DFT results

| Formula | Space group | System | Theory | Remark | Computed band gap [eV] |
|---|---|---|---|---|---|
| PbMg2F6 | No. 162 | - | HSE06 hybrid DFT | - | 6.68 |
| AgCdGaSe3 | No. 8 | - | HSE06 hybrid DFT | - | 0.80 |
| Ca2ZnP2 | No. 36 | - | HSE06 hybrid DFT | - | 1.71 |
| HgInPSe | No. 160 | - | HSE06+D3 | - | 0.73 |
| LaNiRhGa2 | No. 129 | - | r2SCAN meta-GGA | - | 0.00 |
| Ba15CrHf16O48 | No. 107 | - | r2SCAN0 | - | 5.37 |
| murdochite-type Mg6MnO8 | - | - | HSE06 hybrid DFT | - | 4.57 |
| NiIn15Se16S8 | No. 8 | - | r2SCAN+rVV10 | - | 0.52 |
| AgZn2InTe4 | I-42m | - | DD-r2SCANH with spin-orbit coupling | - | 1.37 |
| PrZrO2N | No. 14 | - | HSE06 hybrid DFT | 4f levels left out | 3.18 |
| Sr3CaHf4O12 | No. 6 | - | an optimally tuned hybrid with spin-orbit coupling | - | 6.65 |
| Ba2ZnAs2 | No. 72 | start: r²SCAN | GW (G₀W₀@r2SCAN) | - | 1.37 |